Simulation summary

HSE06 run on GaN (wurtzite), Mg content 4.17% and Ta content 2.08% of cation sites, stress-free, one quasi-random Ga45Mg2TaN48 cell (remark: not checked against measurements) finished: cell parameter a = 3.199 angstrom, c-axis length = 5.187 angstrom
r2SCAN+rVV10 run on α-cristobalite SiO₂(101) surface with 4.9 single silanol groups per nm², band of the torsion of OH bonded to Hf (one mode per cell) at the reacting site before the step Hf-O-H* + ZrCl4 → Hf-O-ZrCl3* + HCl (earlier: HfCl4 binds at O-H and loses Cl as HCl, then H2O replaces the grafted group's Cl with OH, releasing HCl (three times)), 1.6 nm² cell (remark: less sure, as it couples to atoms that were held) finished: participation of the named motion in the band = 79 %
RPBE ΔSCF on r2SCAN+rVV10 geometries run on adsorbate-free Ir(111), surface Ir atom (bonded to 9 Ir, and to O of the adsorbate; level with the adsorbate-free surface's top heavy atom; one of 2 alike) beside intact adsorbed acetylacetone (enol), coverage 0.98 per nm² (remark: its lab check passed, but had no case like this) finished: binding energy Eb of the iridium 4f7/2 level with respect to the Fermi energy after calibration to one experimental line = 60.48 eV, Ir 4f7/2 CLS relative to the substrate component = -0.33 eV
r2SCAN+rVV10 run on SiCl4 adsorbed on aminated monoclinic HfO2(001), with 3.8 bridging NH2 and 3.8 bridging OH per nm², coverage 0.95 per nm², intact (remark: not checked against measurements; the surface is metastable, as it has a lower form) finished: Ead (negative values indicate attraction to the surface) = -1.37 eV
rev-vdW-DF2 run on SiF adsorbed on Mo(110), 1.12 nm² cell finished: work function at an adsorbate density of 13.4 nm⁻² = 6.42 eV, mean net charge per adsorbate from Bader analysis, coverage 13.4 per nm² = -0.11 e
ωB97M-V/SMD//B3LYP-D4 with 12 explicit outer waters plus a DLPNO-CCSD(T) correction found without them run on the aqueous equilibrium [Zr(H2O)8]⁴⁺ + F⁻ ⇌ [ZrF(H2O)7]³⁺ + H2O (remark: the same calculation in ωB97M-V/SMD missed its lab check; the method's mean absolute error on like measurements is 2.3 log units) finished: log10 of the association constant at 25 °C = 13.2
HSE06 run on amorphous-SiO₂/β-Ga₂O₃(2̄01) stack, Ga atom (bonded to 5 O at 1.82 to 2.16 Å; 0.4 Å into the β-Ga2O3 from the interface) in a stack (remark: one small model of the interface) finished: gallium partial atomic charge (IAO scheme, ground state) = 1.16 e
harmonic transition-state theory on r2SCAN+rVV10//rev-vdW-DF2 run on reaction Ru(tmm)* → Ru* + tmm* on Ru/Si-terminated CsCl-type RuSi(110), tmm: trimethylenemethane (remark: the same calculation in rev-vdW-DF2 missed its lab check on barriers) finished: log10 of the forward rate constant in s⁻¹ at 200 °C = -7.9, log10 of the forward rate constant in s⁻¹ at 300 °C = -4.3, log10 of the forward rate constant in s⁻¹ at 400 °C = -1.7, log10(k_rev/s⁻¹) at 300 °C, per site at unit coverages = 2.4
r2SCAN run on Σ15 (5-12)[11-2] symmetric tilt grain boundary in fluorite NiSi2 finished: minimum Ni-Ni distance = 2.44 angstrom, smallest distance between an nickel atom and any silicon atom = 2.20 angstrom, minimum Si-Si distance = 2.37 angstrom
transition-state theory on optB88-vdW//r2SCAN+rVV10 run on clean ruthenium (0001) surface, reaction Hf(NMe2)4 → Hf(NMe2)3* + NMe2* (Hf(NMe2)4 = tetrakis(dimethylamido)hafnium) at a full inhibitor layer of iodoethane (bound by EtI → C2H4* + I* + ½ H2; 2.5 per nm²), 1.57 nm² cell, gas at 10 Pa (remark: not checked against measurements; from a constrained structure, not a true saddle; the inhibitors move aside, over an unknown barrier; with estimated vibrations) finished: decadic logarithm of the rate coefficient in s⁻¹ for reaction out of the adsorbed state at 250 °C = -10.0
rev-vdW-DF2//PBE0-D3(BJ) run on gas-phase reaction Al(N(CH3)2)2(CH3O) → Al(N(CH3)2)2 + CH3O (remark: not checked against measurements) finished: ΔrH(298 K) = 446.8 kJ/mol
G₀W₀@r2SCAN + r2SCAN relaxation energies run on wurtzite ZnO (space group P63mc), Au on Zn's site (remark: spin-orbit coupling matters here, and is left out; less sure for a partly filled d or f shell; the host's gap may be too narrow; not converged with the cell's size; not checked against measurements) finished: (0/-) defect level above the top of the valence band = 1.76 eV [measured: ZnO (P63mc): defect level above the valence band 450 meV (for Au, acceptor, on Zn site)]